Calculated properties

| Crystal | Case | Functional | Remark | Result |
|---|---|---|---|---|
| the reaction Al(CH3)2* + RuCl2(CO)3* → Al(CH3)2Cl* + RuCl(CO)3* on Ru(0001) | - | optB88-vdW//rev-vdW-DF2 | this method puts whole depositions too far uphill | surface reaction energy ΔE, each adsorbate in its own cell -0.36 eV |
| clean molybdenum (110) surface | reaction MoO2Cl2 → MoO2Cl2* (between the inhibitors) at a full inhibitor layer of pivalic acid (bound by tBuCOOH → C5H9O* + O* + ½ H2; 2.6 per nm²), surface cell area 1.54 nm² | optB88-vdW//r2SCAN+rVV10 | not checked against measurements; the inhibitors move aside, over an unknown barrier | reaction energy from the separated reactants to the adsorbed products -2.01 eV |